With PBEsol, we obtain for TiBiFe2O6 (R3, rhombohedral) (remark: not the ground state) a formation enthalpy of -1.71 eV atom⁻¹.